We ran rVV10 on Sn2Pb3Ge3Te2Se6 [Cm] and found that its Ge–neighbour distance averaged over the 3 closest atoms is 2.703 Å and its Pb–neighbour distance averaged over the 3 closest atoms is 3.032 Å.